DFT results

4H-Ge (space group P6$_{3}$/mmc, no. 194) by vdW-DF-cx => elastic tensor component C$_{44}$ 33.72 GPa, VRH Poisson's ratio 0.237, Vickers hardness (empirical model) 6.092 GPa, longitudinal sound velocity v$_{l}$ (polycrystalline) 4.813 km s⁻¹, S-wave velocity of the polycrystalline material 2.824 km s⁻¹, θ$_{D}$^el 323.8 K; vs experiment: Ge (Fd-3m): Poisson's ratio 0.28, microindentation hardness 7.644 GPa, longitudinal speed of sound 5.41 km/s, transverse speed of sound 3.26 km/s; Ge (diamond type, Fd-3m): Debye temperature 360 K
ZnSnO3 (space group R32) by SevenNet-l3i5 (machine-learned potential) => elastic tensor component C$_{44}$ 45.07 GPa, VRH Poisson's ratio 0.355, longitudinal sound velocity v$_{l}$ (polycrystalline) 5.777 km s⁻¹, S-wave velocity of the polycrystalline material 2.742 km s⁻¹, θ$_{D}$^el 402.1 K
cinnabar-type CdTe by PBE => elastic tensor component C$_{44}$ 16.61 GPa, VRH Poisson's ratio 0.325, longitudinal sound velocity v$_{l}$ (polycrystalline) 3.106 km s⁻¹, S-wave velocity of the polycrystalline material 1.582 km s⁻¹, θ$_{D}$^el 165.8 K; vs experiment: CdTe (sphalerite, F-43m): Debye temperature 158 K (best fit to thermal property data); CdTe (zincblende, F-43m): Poisson's ratio 0.41, longitudinal speed of sound 3.4 km/s (300 K), transverse speed of sound 1.7 km/s (300 K)
K2TiMoO6 (space group P4/mmm) by PET-OMat-S (machine-learned potential) => elastic tensor component C$_{44}$ 96.03 GPa, VRH Poisson's ratio 0.216, longitudinal sound velocity v$_{l}$ (polycrystalline) 8.243 km s⁻¹, S-wave velocity of the polycrystalline material 4.961 km s⁻¹, θ$_{D}$^el 705.6 K